DFT results

Ti2RuPt5 in Pbam, neutral Pt vacancy (site 3 of 3), 32-atom cell by HSE06 -> density of states within about 0.4 eV of the Fermi energy 0.402 states/eV per atom
SnPb5S2Te4 in Pm, Sb at the Pb position (SbPb) (site 3 of 5), 1 out of 10 by HSE06 -> calculated widest band gap in the vicinity of the Fermi level 0.634 eV, calculated ε(lowest unoccupied) − ε(highest occupied) 0.000 eV
YAgCuIn in F-43m, (110) surface, 9.5 Å film by PET-OMat-S (machine-learned potential) -> surface energy 0.99 J/m²
Mo2C in Pnnm, (010) surface, 10.4 Å film by r²SCAN -> calculated energy band gap 0.00 eV [experiment: bulk Mo2C (hexagonal, L'3 type, P63/mmc): band gap = 0 eV (a metal, no gap)]
SnWO5 in C2, In substituting for Sn, 1 in 4 by HSE06 -> calculated ε(lowest unoccupied) − ε(highest occupied) 2.219 eV, net spin magnetic moment per cell 1 μ_B, highest spin moment of any atom 0.755 μ_B
Zn2Cu2Ca in I4/mmm, Ga at the Zn position (GaZn), 1 out of 10 by HSE06 -> density of states within about 0.4 eV of the Fermi energy 0.368 states/eV per atom
Co2ZrY in P4/mmm, (1 1 0) face, 4.5 Å thin film by HSE06 (remark: doubtful) -> density of states within about 0.2 eV of the Fermi energy 0.417 states/eV per atom
TiMo2SiC4 in P3m1 by GGA-PBEsol (remark: without LO-TO splitting) -> highest phonon wavenumber at q = 0 (without LO–TO splitting) 772 1/cm
Sc8GeAs5 in I-4, neutral Sc vacancy (VSc) (site 2 of 2), 28 atoms per supercell by HISS -> density of states within about 0.4 eV of the Fermi energy 0.641 states/eV per atom
manganese aluminum boride MAB phase in Cmmm, Sn at the Al position (SnAl), 1 out of 5 by LDA -> density of states within about 0.4 eV of the Fermi energy 0.630 states/eV per atom, degree of spin polarisation around EF 14.21 %, net spin magnetic moment per cell 5.028 μ_B, highest spin moment of any atom 0.578 μ_B
Sn2InZr in P4/mmm by GGA-PBEsol -> compression modulus 80 GPa
CoLa3 in Pnma, (1 0 0) face, 10.4 Å thin film by r²SCAN -> average nearest-neighbor distance ⟨dNN⟩ 2.614 Å, distance between the top and bottom atomic planes of the slab 9.499 Å, separation of the closest pair of atoms 2.243 Å
Hg3ZnS2TeSe in Imm2 by r²SCAN -> average volume per atom 27.5 Å³/atom
Ni2AuIn4 in R-3m, (10-11) surface, 10.7 Å film by LDA -> work function φ 4.11 eV
Cu6LaSi2 in P4/mmm, neutral Si vacancy (VSi), 36-atom supercell, referenced to the pure elements by PET-OMat-S (machine-learned potential) -> energy of formation 2.00 eV
NbVSi in Pnma, (001) surface, 11.8 Å film by HSEsol -> work function φ 4.17 eV